First-principles data

## gas-phase dissociative ionization e⁻ + tBuOH → CH3C(CH2)(CH3)OH + H⁺ + 2 e⁻, parent molecule: tert-butanol
CCSD(T)//ωB97X-D3(BJ) results
thermochemical threshold energy at 0 K: 17.95 eV

## Br/Mo5Si3(110) adlayer system with atomic Br on the Si termination, in-plane cell area 1.01 nm²
harmonic free energies on r²SCAN+rVV10//rev-vdW-DF2 results
remark: not checked against measurements; rough, and ignores reactions
equilibrium coverage (200 °C, under 10 Pa of Br2): 8.0 per nm²
equilibrium coverage (300 °C, under 10 Pa of Br2): 7.0 per nm²
equilibrium coverage (400 °C, under 10 Pa of Br2): 7.0 per nm²